First-principles data

r2SCAN predicts that V substituting for Ti (site 1 of 4) in Ti4Pt4Ge3Si in R3m (1 in 12) has a lattice constant a of 4.186 Å, a lattice constant c of 41.07 Å, a mean distance from the doped site to its 4 nearest neighbours of 2.553 Å and a change in volume per atom of -0.167 %.
LDA gives SrP3 in C2/m a theoretical widest gap near the Fermi level of 0.212 eV and a theoretical gap between filled and empty levels of 0.212 eV.
HSE06 gives Pb substituting for Ag (next to 8 Ag, 3 Mg and 1 Y) in MgYAg6 in C2/m (16.7% Pb) a density of states within about 0.4 eV of the Fermi level of 0.307 states/eV per atom.
AM05 predicts that a neutral Ru-on-Co antisite (next to 4 Co, 4 Ru and 4 Ta) in Ta2Ru3Co3 in P4mm (32-atom cell, from the pure elements) (remark: doubtful: it includes the strain energy of another functional's geometry) has a defect formation energy of 0.1 eV.
HISS gives the (100) surface of Fe8Co2Si in C2/m, No. 12 (slab thickness = 6.9 Å) a theoretical band gap of 0.0 eV.
PET-OMat-S (machine-learned potential) predicts that a neutral vacant Sc site in Sc2Cu2Bi in P4/mbm, No. 127 (supercell size: 30 atoms, reference: pure elements) (remark: doubtful: it relaxed to a cell whose proportions differ from the given one's by over 8%) has a defect formation energy of 2.1 eV.
r2SCAN predicts that the (110) surface of FeZn in P4/mmm, No. 123 (slab thickness = 5.4 Å) has a surface energy of 1.9 J/m2.
PBEsol predicts that Fe5Ni6Ga in C2/m, No. 12 has a density of states within about 0.4 eV of the Fermi level of 0.820 states/eV per atom, a spin polarisation near the Fermi level of -35.33 % and a largest spin moment on one atom of 2.549 μB.
optPBE-vdW gives Co4GaAl3 in Pmmm a density of states within about 0.4 eV of the Fermi level of 0.562 states/eV per atom.
PET-OMat-S (machine-learned potential) predicts that BaRh2In in R-3m, No. 166 has a shear modulus (Hill average) of 22.31 GPa, a Young's modulus (Hill average) of 59.44 GPa, an elastic constant C11 of 145.1 GPa, an elastic constant C12 of 75.79 GPa, an elastic constant C13 of 18.17 GPa and an elastic constant C33 of 73.65 GPa.
HSE06 gives the (110) surface of MgZn2Te3 in Cmc21, No. 36 (slab thickness = 12.8 Å) a mean distance to the nearest neighbour of 2.649 Å, a distance between the film's outermost nuclei of 12.47 Å and a shortest distance between two atoms of 2.569 Å.
PBEsol gives the (010) surface of Ti6MoCo5 in Cmmm, No. 65 (slab thickness = 6.3 Å) a surface energy of 2.2 J/m2.